## Cd1 Mg3 Te4 in P-43m, point defect Ni<sub>Cd</sub>, ordered alloy
r2SCAN+rVV10 with HSE06 band edges results
remark: spin-orbit coupling matters here, and is left out; less sure for a partly filled d or f shell; the host's gap may be too narrow; this method missed its lab check
transition level above valence band (+1/0): 0.32 eV
transition level below conduction band (+1/0): 2.43 eV
transition level above valence band (0/-1): 1.83 eV
transition level below conduction band (0/-1): 0.92 eV